We ran GGA-PBEsol on cubic antiperovskite Sr3SiO (Pm-3m) and found that its formation enthalpy is -1.38 eV/atom.
When Rh8Ge (I4/mmm) is calculated with GGA-PBEsol, the formation enthalpy is -0.07 eV/atom.